DFT results

hybrid DFT (HSE06) run on AgBS2O8 (P4/ncc) finished: calculated E_gap = 5.78 eV
hybrid DFT (HSE06) run on LaTiOsO6 (P312) finished: calculated E_gap = 2.77 eV
DFT (r2SCAN) run on CaY2Au6 (P6/mmm) finished: calculated E_gap = 0.00 eV
DFT (r2SCAN) run on YFeGa4 (P2_1/m, monoclinic) finished: calculated E_gap = 0.00 eV
hybrid DFT (HSE06) run on MgCd2F6 (P4_2/mnm, tetragonal) finished: calculated E_gap = 5.91 eV
hybrid DFT (HSE06) run on La2OS2 (Ibam, orthorhombic) finished: calculated E_gap = 1.92 eV
hybrid DFT (HSE06) run on Ba2RhAs (Amm2, orthorhombic) finished: calculated E_gap = 0.00 eV
hybrid DFT (HSE06) run on W2NI8 (P-1, triclinic) finished: calculated E_gap = 0.46 eV
hybrid DFT (HSE06) run on KLiIrCl6 (P-31c, trigonal) finished: calculated E_gap = 1.28 eV
DFT (r2SCAN) run on La3Au2Zn (P4/mmm, tetragonal) finished: calculated E_gap = 0.00 eV
hybrid DFT (HSE06) run on La6As2Te3Se (C2/m, monoclinic) finished: calculated E_gap = 0.00 eV
hybrid DFT (HSE06) run on SrW4O12 (Im-3m) finished: calculated E_gap = 0.00 eV
hybrid DFT (HSE06) run on CsCu2VBr8 (C2/m, monoclinic) finished: calculated E_gap = 0.72 eV
DFT (r2SCAN) run on La4Pt3Ga16 (P4/mmm) finished: calculated E_gap = 0.00 eV
hybrid DFT (HSE06) run on CrFe6B2 (Immm) finished: calculated E_gap = 0.00 eV
hybrid DFT (HSE06) run on In2TeS4 (I4/m, tetragonal) finished: calculated E_gap = 2.39 eV